(H3O)HgF3 [R3c, rhombohedral] by r2SCAN+rVV10 → cell volume per atom 9.5 Å3/atom
Cd2Cr3IrS8 [P4332, cubic] by r2SCAN → cell volume per atom 19.3 Å3/atom